Simulation summary

Q: What does HSE12s give for B2 MoW?
A: The density of states within about 0.2 eV of the Fermi energy is 0.417 states/eV per atom and the average v_F is 6.573 10⁵ m/s.

Q: What does LDA give for alpha′-Ga₂S₃ [No. 9]?
A: The hole eff. mass (directional harmonic avg.) is 1.280 m0.

Task: estimate the N12 result for Fe₅PdNi₆ [No. 65].
Answer: total magnetic moment per atom 1.40 Bohr magnetons per atom

Q: What does LDA give for V₂W₃Sn [No. 65] (remark: doubtful: it includes the strain energy of another functional's geometry)?
A: The heat of formation is 0.22 eV per atom.

Q: What does PET-MAD-S 1.6 (machine-learned potential) give for HgZn₇S₇Se [No. 156]?
A: The heat of formation is -0.89 eV per atom.

Q: What does GGA-PBEsol give for Ba₂Pt₂Pd₂As₃ [No. 119]?
A: The minimum optical phonon frequency ω_min at the Γ point (imaginary modes negative) is 55.82 cm-1.

Q: What does rev-vdW-DF2 give for SnS₂ [No. 187]?
A: The theoretical VBM–CBM gap is 0.00 eV.
In the lab, SnS2 (berndtite, P-3m1) shows a band gap of 2.1 eV.

Task: estimate the rev-vdW-DF2 result for SnGeSe₃ [No. 162].
Answer: c33 35.35 GPa, c44 8.57 GPa and Poisson's ratio (Hill) 0.311